r2SCAN run on Zn3HgO4 [Pmn21] finished: ρ = 7.33 g/cm3, energy relative to the most stable decomposition products = 54 meV per atom, cohesive energy = 3.30 eV/atom
r2SCAN+rVV10 run on Ga2Mg2Te5 [P-3m1] finished: ρ = 5.14 g/cm3, energy relative to the most stable decomposition products = 26 meV per atom, cohesive energy = 3.12 eV/atom
r2SCAN+U+rVV10 run on Ni2Mn3O8 [C2/m] finished: ρ = 5.32 g/cm3, energy relative to the most stable decomposition products = 37 meV per atom
r2SCAN run on LaYO4 [Cm] finished: ρ = 5.71 g/cm3, energy relative to the most stable decomposition products = 28 meV per atom, cohesive energy = 6.39 eV/atom
r2SCAN run on Ni2Y6Li [Immm] finished: ρ = 4.72 g/cm3, energy relative to the most stable decomposition products = 31 meV per atom, cohesive energy = 4.11 eV/atom, density of states at the Fermi level = 0.85 per eV per atom
r2SCAN run on TlMgNa2 [P63/mmc] finished: ρ = 3.99 g/cm3, energy relative to the most stable decomposition products = 32 meV per atom, cohesive energy = 1.56 eV/atom, density of states at the Fermi level = 0.52 per eV per atom
r2SCAN run on Ni3Ga7 [Im-3m] finished: ρ = 7.54 g/cm3, energy relative to the most stable decomposition products = 30 meV per atom, cohesive energy = 3.69 eV/atom, density of states at the Fermi level = 0.21 per eV per atom
r2SCAN run on SnIn2K2O6 [C2/m] finished: ρ = 5.09 g/cm3, cohesive energy = 4.28 eV/atom